DFT results

r²SCAN gives B at the Σ5 (310)[001] symmetric tilt grain boundary in fcc Rh (one solute atom per 0.91 nm²) (remark: only its sign was checked against measurements) an effect of solute on work of separation, per solute atom, Rice-Wang (positive = cohesion-enhancing, negative = embrittling), without solute rearrangement to other surface sites of 0.02 eV and a ΔW_sep (solute at its as-cleaved surface site) of 0.00 J/m^2.